Computed values

Ca₂AlSi (Amm2) / r2SCAN / modulus of rigidity 36.1 GPa / Young's modulus 86.2 GPa / Poisson coefficient 0.19 / crystallographic density Dx 2.16 g/cm3 / hydrostatic bulk modulus 46.5 GPa / universal anisotropy index A^U 0.21
AgB₂AsO₆ (C2/c) / r2SCAN+rVV10 shifted to the HSE06 gap / index of refraction at 589 nm along a principal axis tilted 47° from a 1.76 / n (E ∥ b, λ = 589 nm) 1.80 / 589 nm refractive index for polarization 26° off the c-axis 1.82
CaRhIn (Pnma) / r2SCAN / calcium electric field gradient (Vzz) 1.45 ×10²¹ V/m² / electric field gradient asymmetry η at the calcium nucleus 0.23 / magnitude of the Ca quadrupole coupling constant 1.43 MHz / highest ν_NQR(Ca) 0.305 MHz / rhodium electric field gradient (Vzz) -2.76 ×10²¹ V/m² / electric field gradient asymmetry η at the rhodium nucleus 0.96
C10H6N4O5Zn (P-1) / r2SCAN+rVV10 / cell volume per atom 9.2 Å3/atom
KLiTcF₆ (P3̄1c) / r2SCAN / technetium site moment 1.74 Bohr magnetons / fluorine site moment 0.07 Bohr magnetons
YAu4Zn3 (R-3m) / r2SCAN / average Y Bader charge 1.87 e / average Au Bader charge -0.86 e / average Zn Bader charge 0.52 e
AgInBr4 (P-42c) / r2SCAN+rVV10 shifted to the HSE06 gap / long-wavelength index of refraction 1.90 / ε∞ 3.62 / n at 589 nm 1.96 / Δn (long-wavelength limit) 0.002 / refractive-index anisotropy at 589 nm 0.006 / Abbe number 19
La₃PtSn₃ (C2/m) / r2SCAN / N(EF) 0.52 per eV per atom